Calculated properties

We ran r²SCAN+rVV10 on SnSe [#166] and found that its theoretical band gap is 0.1 eV. Experiment gives SnSe (orthorhombic distorted rock salt) a band gap of 0.9 eV (300 K, indirect).

We ran HSE06 on Ga$_3$NP$_2$ [#44] and found that its theoretical band gap is 1.2 eV.